Q: What does r2SCAN give for ordered Ge₀.₅SiSn₀.₅C (space group P3m1, No. 156)?
A: The density of states within about 0.4 eV of the Fermi level is 0.104 states/eV per atom.

Q: What does RPBE give for ordered Hf₂Al₀.₅Ga₀.₅ (space group I422, No. 97)?
A: The density of states within about 0.4 eV of the Fermi level is 0.953 states/eV per atom.

Q: What does LDA give for face-centered cubic Pd (remark: doubtful)?
A: The density of states within about 0.4 eV of the Fermi level is 1.586 states/eV per atom.

Q: What does GFN1-xTB (tight binding) give for V_Si⁰ in SiC (space group P6₃/mmc, No. 194) (calculated in a cell of 36 atoms)?
A: The density of states within about 0.4 eV of the Fermi level is 0.365 states/eV per atom.

Task: estimate the PBE+D3(BJ) result for Nb_W⁰ in NbWS₄ (space group P6̄m2, No. 187) (calculated in a cell of 24 atoms) (remark: doubtful).
Answer: density of states within about 0.4 eV of the Fermi level 0.476 states/eV per atom

Task: estimate the PBE result for In₃PbAl₈ (space group P3̄m1, No. 164).
Answer: density of states within about 0.4 eV of the Fermi level 0.453 states/eV per atom

Q: What does r2SCAN give for Ga_Al (site 2 of 5) in ordered W₀.₅Mo₀.₅Al₅ (space group P312, No. 149) (1 in every 30 substituted)?
A: The density of states within about 0.4 eV of the Fermi level is 0.174 states/eV per atom.

Task: estimate the r²SCAN+SOC result for IrPtPd₂Si₄ (space group Pm, No. 6).
Answer: density of states within about 0.4 eV of the Fermi level 0.223 states/eV per atom